DFT results

At the DFT (PBE) level, Au<sub>4</sub>PbGeP<sub>4</sub> (Amm2) (ε<sub>biax</sub> = +2.25% in the (010) plane, all other strains zero) shows a N(E) within ~0.2 eV of E<sub>F</sub> of 0.364 states/eV per atom, a strain energy of 15.78 meV per atom and a ⟨σ<sub>∥</sub>⟩ (tension positive) of 5.106 GPa.